{"compound": "AlTiO3", "space_group": "P1", "method": "r2SCAN+U", "electron mass (at 14° from the normal to the bc plane) [m_e]": 1.7, "electron mass (at 3° from b) [m_e]": 5.4, "electron mass (at 3° from the normal to the ab plane) [m_e]": 34}
{"compound": "Mg₂CdZn₂S₅", "space_group": "I4̄m2", "method": "r2SCAN", "electron mass (in the ab plane) [m_e]": 0.24, "electron mass (along c) [m_e]": 0.24}